{"compound": "Zr8Cr", "space_group": "I4/mmm", "method": "hybrid DFT (HSE06)", "volume [Å³/atom]": 22}